Calculated properties

Zn2Si2As3P [C2] | DFT-HSE06 | alloy formation enthalpy from the I$\bar{4}$2d parent compounds ZnSiP$_2$ and ZnSiAs$_2$: 4.042 meV/atom